[HSE06+D3(BJ)] ordered ZrS₁.₂₅Se₀.₂₅Te₀.₅ (No. 6): calculated smallest direct gap = 0.656 eV
[GGA-PBEsol] K₃CrO₈ (No. 121), neutral interstitial O, 24-atom host supercell: calculated widest gap near the Fermi level = 1.595 eV, calculated gap between filled and empty levels = 1.595 eV
[r2SCAN meta-GGA] HgZn3S3Te (R3m), neutral S vacancy (site 1 of 3), 32-atom cell: mean outward shift of the defect site's first shell of neighbours = -0.387 Å, largest shift of a host atom = 2.083 Å
[MS-PBEl] Pd₂AuSn₄ (No. 166): density of states within about 0.2 eV of the Fermi level = 0.335 states/eV per atom
[GGA-PBEsol] Sc3GaO (Cmcm): density of states within about 0.4 eV of the Fermi level = 0.687 states/eV per atom, shear modulus (Hill average) = 74.76 GPa, Young's modulus (Hill average) = 182.2 GPa, highest zone-centre vibration of the computed cell = 412.0 cm⁻¹, Poisson's ratio (Hill average) = 0.219, longitudinal speed of sound in a polycrystal = 6.777 km/s
[HSE06 hybrid DFT] TiNb3Co4Cu2 (Amm2): energy of formation = 0.15 eV per atom
[PET-OMat-S (machine-learned potential)] Zr6CN (P-31c), neutral N interstitial, 32-atom cell, from the pure elements: defect formation energy = -3.87 eV
[PET-OMat-S (machine-learned potential)] In2BiTe (Cmcm): volume = 34.4 Å³ per atom
[HSE06 hybrid DFT] Hf3ZrO8 (Pm), N substituting for O (site 2 of 8), 1 in 16 (remark: doubtful): calculated widest gap near the Fermi level = 2.434 eV
[GGA-PBEsol] Ti₂NiAs (No. 11), (010) slab, film thickness 3.6 Å: surface energy = 2.06 J/m²
[EAM (force field)] Ti3Co2Au3 (P-62m): volume = 16.2 Å³ per atom
[r2SCAN meta-GGA] WTiO₄ (No. 109), (110) slab, film thickness 4.7 Å: mean distance to the nearest neighbour = 1.865 Å, distance between the film's outermost nuclei = 4.925 Å, shortest distance between two atoms = 1.837 Å
[WC] LaAgInGa (No. 216), (110) slab, film thickness 7.5 Å (remark: doubtful: it includes the strain energy of another functional's geometry): surface energy = 0.95 J/m²
[OFR2] InSn₅O₃F₃Br₃ (No. 1), two solute atoms near each other: calculated widest gap near the Fermi level = 1.716 eV, calculated gap between filled and empty levels = 1.716 eV
[r2SCAN+SOC] half-Heusler MgPdSb (F-43m), (110) surface, 19.9 Å film: work function = 4.43 eV
[r2SCAN meta-GGA] CaNiCN, (100) film, about 9 Å thick (on the ordered crystal's own axes), with Sr for the outermost Ca: work function = 2.54 eV